{"compound": "AlZnSbTe", "space_group": "No. 160", "system": "(11-20) surface, against: water", "method": "HSE06, as a correction to r²SCAN+rVV10", "HSE06 ionisation potential (IP) [eV]": 5.20, "depth of the HSE06 conduction band minimum below the vacuum level [eV]": 3.24}
{"compound": "WRh7Mn6La2O24", "space_group": "No. 2", "method": "HSE06", "net spin moment [μ_B/atom]": 0.2}
{"compound": "Ga3IrTb", "space_group": "No. 221", "method": "r2SCAN", "V/N [Å³ per atom]": 17}
{"compound": "V6GeSi", "space_group": "No. 200", "system": "(111) surface", "method": "PBEsol", "electron work function [eV]": 4.0}
{"compound": "LaKSiSe4", "space_group": "No. 4", "method": "r²SCAN+rVV10", "crystallographic density D_x [g/cc]": 4.30, "formation energy with respect to competing phases [meV per atom]": -43, "cohesive energy per atom [eV per atom]": 4.46}
{"compound": "Ni2K3O4", "space_group": "No. 63", "method": "r²SCAN+U", "shear modulus G [GPa]": 21, "Young's modulus [GPa]": 54}
{"compound": "NbZrO4", "space_group": "No. 12", "method": "r2SCAN", "shear modulus G [GPa]": 50, "Young's modulus [GPa]": 137}
{"compound": "γ-indium(III) selenide", "space_group": "No. 169", "method": "HSE06", "calculated E_gap [eV]": 1.9, "measured": "band gap 1.81 eV (γ)"}